r2SCAN run on LaY2B6C3 [No. 166] finished: formation energy per atom = -0.6 eV atom⁻¹
r²SCAN+rVV10 run on Lu2Pd2Pb [Cmmm] finished: formation energy per atom = -0.8 eV atom⁻¹
PBEsol run on CsCo4P3 [No. 123] finished: formation energy per atom = -0.6 eV atom⁻¹
r²SCAN+rVV10 run on PNS2 [No. 20] finished: formation energy per atom = -0.2 eV atom⁻¹
HSE06+D3 run on alpha-ZrNI [Pmmn] finished: formation energy per atom = -1.6 eV atom⁻¹
r2SCAN run on Sr2Al2SnSi [No. 44] finished: formation energy per atom = -0.5 eV atom⁻¹
HSE06 run on rock salt beryllium monoxide finished: formation energy per atom = -2.4 eV atom⁻¹; vs observed: BeO (α, P63mc): formation enthalpy -3.153 eV/atom (298 K)
r2SCAN run on Pa3Ir [Pnma] finished: formation energy per atom = -0.4 eV atom⁻¹
r2SCAN run on Y2PtAg [No. 26] finished: formation energy per atom = -0.8 eV atom⁻¹
PBEsol run on LiIrSb [F-43m] finished: formation energy per atom = -0.2 eV atom⁻¹
r2SCAN run on LaYRh6H2 [No. 225] finished: formation energy per atom = -0.5 eV atom⁻¹
r2SCAN run on Rb3BN2 [No. 167] finished: formation energy per atom = -0.5 eV atom⁻¹